With r2SCAN+rVV10, we obtain for the band of the O-H stretch of weakly hydrogen-bonded OH bonded to Si (the lower in wavenumber of 2 such; 3 modes per cell) at the reacting site before the step O-H* + Si(nPr)(OMe)3 → O-Si(nPr)(OMe)2* + MeOH on α-cristobalite SiO2(101) slab bearing 4.9 single silanols (≡Si-OH) per square nanometer of surface (cell covering 1.6 square nanometres) a bond length averaged over the stretching bonds of 0.968 Å, a Cartesian force constant of the bonded pair projected onto the bond axis of 47.1 eV/Å² and a H-bond length d(H···O) of 2.30 Å.
With r2SCAN+rVV10, we obtain for the band of the symmetric Si-C stretch of CH bonded to three Si (mixed with the Si-P stretch of PH2 bonded to Si; one mode per cell) at the reacting site after the step PH3(g) → PH2* + H* (at the two atoms of one dimer (bare Si and bare C)) on clean Si(001)-2×1 (2.4 nm² cell) (remark: the product may have lower forms) a bond length averaged over the stretching bonds of 1.960 Å and a Cartesian force constant of the bonded pair projected onto the bond axis of 7.7 eV/Å².